- Mo4GaTe8 in F-43m: PBE cell parameter a 10.98 angstrom, volumetric mass density 7.399 g/cm3, mean nearest-neighbour distance 2.647 angstrom, minimum first-shell distance around Mo 2.649 angstrom, longest Mo bond length in the first coordination shell 3.055 angstrom
- CuNi3 in I4/mmm, -1.5% uniaxial strain parallel to [110]: MEAM (force field) energy difference ΔE with respect to the unstrained lattice 1.865 meV atom⁻¹, axial stress under uniaxial loading (tensile positive) -3.689 GPa